the reaction IrI* → Ir* + I* on Al/Ir-terminated IrAl(110) / rev-vdW-DF2 (remark: this method puts whole depositions too far uphill) / surface reaction energy ΔE, each adsorbate in its own cell: 0.17 eV
monoclinic zirconium dioxide, N-for-O substitution, charge +2, spin 1/2, on the O site with 3 Zr at a mean 2.09 Å, about C1 symmetry, nucleus: Zr with 6 O at 2.06 to 2.27 Å and 1 N at 2.26 Å, 2.26 Å from the atom with the most spin / HSE (remark: the isotropic part is numerically unsure by about 3 MHz; the isotropic part lacks core polarization) / smallest-magnitude principal value of the ⁹¹Zr hyperfine tensor: 7.90 MHz / intermediate-magnitude principal value of the ⁹¹Zr hyperfine tensor: 8.73 MHz / ⁹¹Zr hyperfine interaction tensor eigenvalue of greatest magnitude: 10.4 MHz
low quartz (silica), N-for-O substitution next to a Mg-for-Si substitution, charge -1, spin 1, about C1 symmetry, nucleus: O with 2 Si at 1.60 to 1.62 Å, 2.69 Å from the atom with the most spin / DD-PBE0 on HSE06 geometries / isotropic ¹⁷O hyperfine constant A_iso: -1.78 MHz / anisotropic part b of the ¹⁷O hyperfine interaction (A∥ = a_iso + 2b): -2.49 MHz / e²qQ/h for ¹⁷O: -5.31 MHz / local spin population from Voronoi analysis: 0.028 electrons
first transition state in the aqueous cleavage of the Si-O bond of SiF-O at a corner of the cage Si4O6, whose other corners bear H (a cluster model of SiO2) by HF, 3 further explicit waters, etchant at 1 mol/L, associative path; at this point: Si-F forms and H transfer / ωB97M-V/SMD//B3LYP-D4 / Si–O(leaving group) Wiberg bond index: 0.70 / q_IAO(central Si): 1.98 e / IAO charge on the leaving O: -1.01 e / bond order (Wiberg) of the nascent Si–F bond: 0.15
interstitial H inside the layer of free-standing monolayer InSe / r2SCAN+rVV10 / thermodynamically stable charge state with the Fermi level at mid-gap: 1 e
low-density non-crystalline InGaZnO4 (mass density 4.75 g/cm³), O atom (bonded to 2 In and 1 Zn; 3.18 Å from the defect) at an O vacancy holding one H (charge -1; as H on metal; the missing O was bonded to 1 In, 1 Ga and 1 Zn; nearest metals Zn at 1.6 Å, Ga at 2.0 Å, In at 2.5 Å, Ga at 3.2 Å and Zn at 3.7 Å) / HSE06 on r2SCAN geometries (remark: such values missed their lab check; a learned potential made the glass; metals trap two of the electrons, and in HSE06 such forms are almost never as stable as charge +1) / ¹⁷O quadrupole coupling constant (C_Q): 5.89 MHz
amorphous HfO2 with 6.7 OH/nm², reaction C3H7O* → C3H6 + O* + H* at a full inhibitor layer of isopropanol (bound by iPrOH + OH* → C3H7O* + H2O; 5.0 per nm²), 1.19 nm² cell / rev-vdW-DF2//r2SCAN+rVV10 (remark: r2SCAN+rVV10 missed its lab check on layers' densities and losses; a lower path may exist; one patch of a glass that a learned potential made) / activation energy Ea: 1.77 eV
the reaction Si3H8* → SiH3SiH2* + SiH3* on Si-terminated Mo3Si(110) / rev-vdW-DF2 (remark: an earlier saddle may be higher; it probably has a faster way to split) / breaking Si–Si bond length in the transition state: 3.30 Å / magnitude of the imaginary frequency at the transition state in the rigid-slab approximation: 101 cm⁻¹ / transition-state net Bader charge of the adsorbate: -0.43 e / zero-point vibrational energy correction to the forward reaction barrier: 0.01 eV
reaction [Zr(OH)2(H2O)6]²⁺ + H4SiO4 ⇌ [Zr(H3SiO4)(OH)(H2O)6]²⁺ + H2O in aqueous solution, ligand, in any protonation state: silicate / ωB97M-V/SMD//B3LYP-D4 with no outer waters (remark: not checked against measurements, and ωB97M-V/SMD's mean absolute error on binding constants is 8.1 log units) / common logarithm of the reaction equilibrium constant at 25 °C: 2.1 / standard Gibbs free energy change for the reaction at 25 °C: -11.9 kJ/mol
2×1 reconstruction of the Si0.5Ge0.5 (100) surface terminated with one hydrogen per dimerized atom, reaction AsH3 → AsH2* + H* (opening one of the surface's Si-Ge bonds), 1.22 nm² cell / r2SCAN+rVV10 (remark: this method missed its lab check on barriers; one random arrangement of the alloy) / ETS − EIS, with the adsorbed state as initial state (IS): 1.83 eV / TS energy relative to separated reactants: 1.61 eV
bare Pt(111) surface, reaction MoCl5 → MoCl4* + Cl* at a full inhibitor layer of acetylacetone (enol) (bound by Hacac → C5H7O2* + ½ H2; 2.4 per nm²), less one molecule per cell,, 1.67 nm² cell, gas at 10 Pa / transition-state theory on rev-vdW-DF2//r2SCAN+rVV10 (remark: not checked against measurements; with estimated vibrations) / lg(k_rev/s⁻¹), T = 400 °C: 10.7
gas-phase reaction Ag(hfac)(vtms) → Ag(hfac) + SiMe3(vinyl), hfac: hexafluoroacetylacetonato, vtms: vinyltrimethylsilane / PBE0-D3(BJ) / shortest Ag-C bond length to the leaving ligand in the reactant: 2.209 Å / maximum Ag-C distance to the leaving ligand in the reactant: 2.212 Å / total Wiberg-Mayer bond order to the leaving ligand: 0.61 / Bader charge of the leaving ligand in the reactant: 0.11 e / unrelaxed electronic dissociation energy: 156 kJ/mol
amorphous Al2O3 with 7.2 OH groups/nm², C atom (in C12H33HfN4; bonded to 3 H and C; 3.8 Å above the adsorbate-free surface's top heavy atom; one of 3 alike) of reacted Hf(NEtMe)4 (turned into C12H33HfN4 (with H from the slab, on O)), coverage 0.45 per nm² / HSE06 ΔSCF on r2SCAN+rVV10 geometries (remark: its lab check passed, but had no case like this; one small patch, and a learned potential made the glass; the surface is metastable, as it has a lower form; other products may be lower) / BE(C 1s) relative to E_vac of the surface prior to adsorption (single-line experimental calibration): 290.14 eV
Si-H cleavage by H2F3⁻(aq) in SiH(SiH3)2-H (cluster model for Si), 3 further explicit waters, etchant at 1 mol/L, associative path / LC-ωPBE-D3(BJ)/SMD//B3LYP-D4 (remark: this method missed its lab check; the change with temperature is unreliable) / common logarithm of the transition-state theory (TST) rate per bond per second in 1 molar etchant at 80 °C: -0.9
O-vacancy defect in a-In-Ga-Zn-O of metal composition In:Ga:Zn = 3:1:1 (atomic), 168-atom sample no. 5 / DD-PBE0 + transition-state theory with r2SCAN prefactors (remark: a learned potential made the glass; not checked against measurements; corrected for the glass's own relaxation) / base-10 logarithm of the defect diffusivity in cm²/s at 100 °C, Fermi energy at the conduction band edge, with trapping at charge 0: -18.3 / base-10 logarithm of the defect diffusivity in cm²/s at 200 °C, Fermi energy at the conduction band edge, with trapping at charge 0: -14.7 / base-10 logarithm of the defect diffusivity in cm²/s at 300 °C, Fermi energy at the conduction band edge, with trapping at charge 0: -12.3 / base-10 logarithm of the defect diffusivity in cm²/s at 400 °C, Fermi energy at the conduction band edge, with trapping at charge 0: -10.7
a-InGaZnO (In:Ga:Zn = 1:1:4), Zn atom (bonded to 4 O; 3.77 Å from the defect) at an O vacancy holding two H (charge 0; as two H on metals; the missing O was bonded to 2 Ga and 1 Zn; nearest metals Zn at 1.9 Å, Ga at 1.9 Å, Ga at 2.1 Å, Ga at 3.0 Å and Ga at 3.1 Å) / r²SCAN (remark: such values missed their lab check; a learned potential made the glass; includes a lasting rearrangement of the glass) / nuclear quadrupole coupling constant C_Q of ⁶⁷Zn: 26.2 MHz / η (EFG): 0.18
surface step HF* + O* → OH* + F* over Si-terminated WSi2(112) (tetragonal phase) / RPBE//rev-vdW-DF2 (remark: not checked against measurements; the surface itself rearranges) / surface reaction energy ΔE, each adsorbate in its own cell: -2.09 eV
gas-phase reaction cyclo[CH(CH2CH3)CH2CH2CH2CH2CH2] → cyclo[CH(CH2)CH2CH2CH2CH2CH2] + CH3 / PBE0-D3(BJ) (remark: not checked against measurements) / reaction enthalpy at 298 K: 362.7 kJ/mol / reaction entropy at 298 K and 1 bar: 172 J/(mol K)
short-circuited Ru(0001)/Pca2_1-Hf0.5Zr0.5O2(111)/Ru(0001) heterostructure, 6 cation planes thick, ordered alloy, hcp Ru strained to fit the film, abrupt single-domain model, polarization counted from cubic fluorite, with 1/4 O removed for each outermost cation at its top interface, polarized away from the top interface, planes counted from the interface that the polarization points away from / r2SCAN+rVV10 (remark: not checked against measurements) / layer-resolved density of states at EF for cation layer 1: 0.12 per eV per cation / layer-resolved density of states at EF for cation layer 2: 0.0066 per eV per cation / layer-resolved density of states at EF for cation layer 3: 0.00031 per eV per cation / layer-resolved density of states at EF for cation layer 4: 0.00037 per eV per cation / layer-resolved density of states at EF for cation layer 5: 0.0066 per eV per cation / layer-resolved density of states at EF for cation layer 6: 0.13 per eV per cation
attack of aqueous F⁻ on the oxide of SiGe (modeled by the Si(OH)3-OGe(OH)3 cluster) with rupture of the Si–O bond, 3 further explicit waters, etchant at 1 mol/L, associative path / PBE0-D3(BJ)/SMD//B3LYP-D4 (remark: this method missed its lab check) / Gibbs free energy barrier at 25 °C (largest rise from the reactants or any preceding minimum): 52.7 kJ/mol / common logarithm of the transition-state theory (TST) rate per bond per second in 1 molar etchant at 25 °C: 3.6
titanium nitride in Fm-3m, in tension along [210], other stresses relaxed / r²SCAN (remark: past the first instability in r2SCAN) / separation of the titanium–nitrogen neighbours most extended by the load at 12.5% applied tensile strain: 2.328 Å / separation of the titanium–nitrogen neighbours most extended by the load at 15% applied tensile strain: 2.380 Å / separation of the titanium–nitrogen neighbours most extended by the load at 17.5% applied tensile strain: 2.433 Å / separation of the titanium–nitrogen neighbours most extended by the load at 20% applied tensile strain: 2.491 Å
*MoF3 → *MoF2 + *F on t-MoSi2(112) (tetragonal phase, Si-terminated) / RPBE//rev-vdW-DF2 (remark: further bonds break past the saddle) / intrinsic activation energy of the surface step, from the adsorbed reactant: 0.02 eV
gas-phase dissociative ionization e⁻ + Hf(iPr)Cl3 → HfCl3 + iPr⁺ + 2 e⁻ / ωB97M-V//ωB97X-D3(BJ) (remark: not checked against measurements) / 0 K thermochemical limit for the reaction: 10.28 eV
the gas-phase dissociative electron attachment e⁻ + W(O)H2 → WH2⁻ + O / B2GP-PLYP-D3(BJ)//ωB97X-D3(BJ) (remark: not checked against measurements) / 0 K thermochemical limit for the reaction: 7.19 eV
bare Mo(110) surface, one impact of a neutral 25 eV Ar atom, incident along the normal, on a line that passes 0.87 Å from Mo at the top and 0.84 Å from Mo 2.1 Å below the top, slab at 0 K, depths below the host's highest atom, negative above it / r2SCAN molecular dynamics (remark: one trajectory, not a mean) / projectile depth at 35.2 fs: -1.03 Å / projectile depth at 46.3 fs: -1.05 Å / projectile depth at 68.4 fs: -2.02 Å / projectile depth at 78.3 fs: -2.59 Å / projectile depth at 88 fs: -3.16 Å / projectile depth at 107.4 fs: -4.30 Å
gaseous SiH2(OEt)2, name: diethoxysilane / PBE0-D3(BJ)//ωB97X-D3(BJ) (remark: not checked against measurements) / vertical IE: 9.96 eV / IE_ad: 9.41 eV
intermediate formed when MoO2Cl2 undergoes gas-phase ligand exchange with BH3 to yield MoH(O)2Cl and BH2Cl, singlet, whose only reacting bonds are the old Mo-Cl and the new Mo-H, off the path / PW6B95-D3(BJ)//ωB97X-D3(BJ) (remark: not checked against measurements) / enthalpy relative to the separated reactants at 298 K: -80.1 kJ/mol
SiCl3CH3* → CH3* + SiCl3* on Ru(0001) / harmonic transition-state theory on optB88-vdW//rev-vdW-DF2 (remark: the same calculation in rev-vdW-DF2 missed its lab check on barriers; further bonds break past the saddle) / 200 °C forward rate constant, log10(k/s⁻¹): 6.0 / 300 °C forward rate constant, log10(k/s⁻¹): 7.0 / 400 °C forward rate constant, log10(k/s⁻¹): 7.7 / log10 kb (s⁻¹ per site, unit coverages) at 300 °C: -3.7 / reactive sticking coefficient at 300 °C (log10): -3.3
gas-phase dissociation GaBr3(OMe2) → GaBr2(OMe2) + Br / PBE0-D3(BJ)//ωB97X-D3(BJ) (remark: not checked against measurements) / bond dissociation energy (BDE) at 0 K: 3.72 eV
Al(C2H5)Br2 adsorbed on Al/Sc-terminated Al3Sc(111) / detailed balance with unit sticking on optB88-vdW//rev-vdW-DF2 (remark: the same calculation in rev-vdW-DF2 missed its lab check on binding energies; some starts fell apart, so it may be short-lived) / log10 of the thermal desorption rate constant k_des in s⁻¹ at 200 °C: -4.3 / log10 of the thermal desorption rate constant k_des in s⁻¹ at 300 °C: -0.5 / log10 of the thermal desorption rate constant k_des in s⁻¹ at 400 °C: 2.0
Ni5Al3 in Cmmm, Ni vacancy, site of multiplicity 4 and symmetry ..2/m, with the a axis shorter than b / r²SCAN / point-defect relaxation volume from a 128-site supercell calculation: -2.6 Å^3
otherwise unpassivated In0.25Ga0.75N(10-10) surface, reaction CH3* + H* → CH4(g) (recombinative desorption) at two bonded surface atoms (Ga-CH3 and N-H), 1.39 nm² cell / transition-state theory on RPBE//r2SCAN+rVV10 (remark: r2SCAN+rVV10 missed its lab check on barriers; one random arrangement of the alloy) / log10 of the rate constant in s⁻¹ at 700 °C: 1.5 / log10 of the rate constant in s⁻¹ at 900 °C: 3.5 / log10 of the rate constant in s⁻¹ at 1100 °C: 4.9